[r2SCAN] Th3SeS2 (Immm): shear modulus = 38 GPa, Young's modulus = 102 GPa